Formula & Symmetry & Theory & Remark & Formation energy from the elements [eV/atom] & expt. \\
\hline
orthorhombic Ga$_{2}$LuNi & Cmcm, no. 63 & PBEsol & - & -0.68 & - \\
rhombohedral La$_{2}$O$_{6}$SrZr & R$\bar{3}$, no. 148 & SevenNet-l3i5 (machine-learned potential) & - & -3.27 & - \\
AgSn & P4mm & PBEsol & - & 0.02 & - \\
monoclinic ordered Sn$_{0.5}$Ge$_{0.5}$O$_{2}$ & P2$_{1}$/c, no. 14 & PBEsol & - & -1.75 & - \\
orthorhombic ordered Hg$_{0.2}$Zn$_{0.8}$S$_{0.6}$Se$_{0.4}$ & Imm2, no. 44 & vdW-DF-cx & doubtful: it includes the strain energy of another functional's geometry & -0.72 & - \\
tetragonal Cu$_{5}$Rh$_{3}$ & I$\bar{4}$m2, no. 119 & PBEsol & - & 0.07 & - \\
cubic O$_{3}$PbTi & - & MACE-MPA-0 (machine-learned potential) & - & -2.43 & O3PbTi (distorted CaTiO3 type, P4mm): formation enthalpy -286.5 kcal/mol (298 K) \\
Fe4Pt3Ni2 & C2/m & PBEsol & - & -0.14 & - \\
monoclinic Ca$_{2}$O$_{8}$TiY$_{3}$ & Cm, no. 8 & MACE-MPA-0 (machine-learned potential) & - & -3.34 & - \\
tetragonal IrMgRhZr & P$\bar{4}$2m, no. 111 & HSE06 & - & -0.94 & - \\
tetragonal Ta$_{5}$Te$_{2}$ & I4/mmm, no. 139 & LDA & - & -0.16 & - \\
Cs4BiSbO5 & Cm & MACE-MPA-0+D3(BJ) (machine-learned potential) & - & -1.60 & - \\
orthorhombic ordered Hf$_{0.5}$Zr$_{0.5}$TiAs & Cmmm, no. 65 & PBEsol & - & -1.02 & - \\
hexagonal Al$_{6}$CuLa$_{6}$PdSi$_{4}$ & P$\bar{6}$2m, no. 189 & r2SCAN & - & -0.66 & - \\
orthorhombic CrNi$_{2}$Pd & F222, no. 22 & MACE-MPA-0 (machine-learned potential) & - & 0.03 & - \\
orthorhombic CdPtSi & Pnma, no. 62 & MS2 & doubtful: it includes the strain energy of another functional's geometry & -0.29 & - \\